Computed values

r²SCAN+rVV10 gives an inhibitor layer of pivalic acid (bound by tBuCOOH → C5H9O* + O* + ½ H2) on bare (110) face of molybdenum (surface cell area 1.54 nm²) (remark: this method missed its lab check on layers' densities and losses; the first product reacted further) a saturation uptake per unit area, until sites run out or further molecules gain over 2.0 eV less than the first of 2.6 molecules per nm².